Computed values

Task: estimate the DFT-r2SCAN result for Y2Au2Al (P4/mbm).
Answer: lightness (L*) 78, CIE 1976 a* coordinate 8, yellowness (b*) 7 and CIELAB chroma C* 11

Q: What does DFT-r2SCAN give for tetragonal intermetallic TiV2Mo (#123)?
A: The lightness (L*) is 80, the CIE 1976 a* coordinate is 1, the yellowness (b*) is 2 and the CIELAB chroma C* is 2.

Q: What does DFT-r2SCAN give for tetragonal intermetallic Ta4NiIr (#97)?
A: The lightness (L*) is 80, the CIE 1976 a* coordinate is 1, the yellowness (b*) is 1 and the CIELAB chroma C* is 1.

Task: estimate the DFT-r2SCAN result for tetragonal intermetallic VFeZn2 (#139).
Answer: lightness (L*) 77, CIE 1976 a* coordinate -1, yellowness (b*) 2 and CIELAB chroma C* 3